Calculated properties

GaAlS3 (No. 62) was studied in G0W0@r2SCAN, before the exciton, where its computed G₀W₀ quasiparticle gap (excitonic effects neglected) equals 4.46 eV.

Within PET-MAD, harmonic, on a structure that the potential relaxed and DFT didn't, Sn2O4Se (No. 8) is found to have a minimum optical mode frequency at Γ from a machine-learning force field (MLFF, imaginary modes negative) of 10 cm-1, a highest zone-centre mode wavenumber from an ML force field neglecting LO/TO splitting of 760 cm-1, a lowest cell-doubling zone-boundary phonon frequency (MLIP, imaginary modes shown as negative) of -176 cm-1, a wavenumber of the largest imaginary mode from a machine-learned force field (written as negative, 0 if absent) of -176 cm-1 and a maximum phonon frequency (machine-learning potential) of 773 cm-1.

Within r2SCAN+rVV10, La3MoAs5 (No. 176) is found to have a V/N of 23.2 Å^3/atom.

BiMo2O6 (No. 15) was studied in r2SCAN+rVV10, where its magnetization M equals 0.00 μ_B/atom.

Within r2SCAN+rVV10, MgScAlS4 (P4122) (no spin) is found to have a density of 2.69 g/cm3 and a cohesive energy of 4.87 eV atom⁻¹.

Within r²SCAN, Nb2ReCoB3 (No. 63) is found to have a density of 10.34 g/cm3, a cohesive energy of 6.84 eV atom⁻¹ and a Fermi-level density of states of 0.427 per eV per atom.

Ga2AlSbTe6 (No. 1) was studied in r2SCAN+rVV10, where its ΔHf equals -0.33 eV atom⁻¹.

CoSnSi2 (No. 2) was studied in r²SCAN, where its magnetization M equals 0.00 μ_B/atom.